- hexagonal rubidium hexafluorogermanate in P6_3mc, V_F^{0} (5-fold site), 36-atom cell, from the pure elements: r²SCAN formation energy 5.4 eV
- Co4Ni3 in P6_3/m, (0001) face, 4.0 Å film: r²SCAN net magnetic moment 1.4 μB/atom
- SrPdAg in Imma: WC density of states within about 0.4 eV of the Fermi level 0.320 states/eV per atom
- FeCo3 in I4/mmm, (100) face, 8.7 Å film: PBEsol calculated band gap 0.0 eV